## tetragonal CdMnP (space group P4/nmm)
PBEsol results
lowest Γ-point phonon frequency excluding acoustic modes (imaginary reported as negative): 90.02 cm^-1